Computed values

crystal & space group & case & theory & result \\
\hline
SbSeS & C2/m & at 1 GPa & LAK & calculated band gap Eg 1.00 eV \\
Ge3Si3N8 & Pm & +2% biaxial strain in the (100) plane & DFT (PBE) & maximum distance from Ge to its first-shell neighbors 1.893 Å; out-of-plane strain normal to (100) -1.594 % \\
orthorhombic MgCd2Zn3O6 & C222, no. 21 & +0.5% biaxial strain in the (010) plane & PET-MAD-S 1.6 (machine-learned potential) & volume 13.1 Å³ per atom \\
trigonal TaMoS3Se & P3m1, no. 156 & - & DFT-LDA & ΔEf -1.10 eV/atom \\